{"compound": "orthorhombic Ca2Rh3Sn5", "space_group": "Cmc2_1", "method": "r²SCAN", "density [g/cm³]": 7.67, "energy above competing phases [meV/atom]": 44, "cohesive energy [eV/atom]": 4.27, "states at Fermi level [per eV per atom]": 0.54}
{"compound": "orthorhombic TiPt3Cu2", "space_group": "Cmmm", "method": "r²SCAN", "density [g/cm³]": 15.06, "energy above competing phases [meV/atom]": 16, "cohesive energy [eV/atom]": 5.54, "states at Fermi level [per eV per atom]": 0.38}
{"compound": "rhombohedral ScIn3S6", "space_group": "R-3", "method": "r2SCAN+rVV10", "density [g/cm³]": 4.44, "cohesive energy [eV/atom]": 4.17}
{"compound": "Sc3GeTe2", "space_group": "Fddd", "method": "r²SCAN", "density [g/cm³]": 5.32, "energy above competing phases [meV/atom]": -8, "cohesive energy [eV/atom]": 4.68, "states at Fermi level [per eV per atom]": 0.43}
{"compound": "hexagonal SrPt3Cu2", "space_group": "P6/mmm", "method": "r²SCAN", "density [g/cm³]": 12.72, "energy above competing phases [meV/atom]": -21, "cohesive energy [eV/atom]": 5.02, "states at Fermi level [per eV per atom]": 0.45}
{"compound": "hexagonal CeNiZn4", "space_group": "P-6m2", "method": "r²SCAN", "density [g/cm³]": 7.75, "energy above competing phases [meV/atom]": 7, "cohesive energy [eV/atom]": 2.75, "states at Fermi level [per eV per atom]": 0.70}
{"compound": "tetragonal AuAsN2", "space_group": "I-42d", "method": "r²SCAN", "density [g/cm³]": 9.59, "energy above competing phases [meV/atom]": 832, "cohesive energy [eV/atom]": 3.16}
{"compound": "MgCd2Se3", "space_group": "Imm2", "method": "r²SCAN", "density [g/cm³]": 4.81, "energy above competing phases [meV/atom]": 3, "cohesive energy [eV/atom]": 2.90}
{"compound": "monoclinic GaAl2As3", "space_group": "Cc", "method": "r2SCAN+rVV10", "density [g/cm³]": 4.26, "energy above competing phases [meV/atom]": 4, "cohesive energy [eV/atom]": 3.83}
{"compound": "orthorhombic Au8Ga", "space_group": "Immm", "method": "r²SCAN", "density [g/cm³]": 17.50, "energy above competing phases [meV/atom]": 35, "cohesive energy [eV/atom]": 3.37, "states at Fermi level [per eV per atom]": 0.29}
{"compound": "rhombohedral SnGeTe2", "space_group": "R3m", "system": "ISPIN = 1", "method": "r²SCAN", "density [g/cm³]": 6.08, "cohesive energy [eV/atom]": 3.05}
{"compound": "CaZrBi", "space_group": "I4/mmm", "method": "r2SCAN+rVV10", "density [g/cm³]": 6.80, "energy above competing phases [meV/atom]": 61, "cohesive energy [eV/atom]": 4.26, "states at Fermi level [per eV per atom]": 0.76}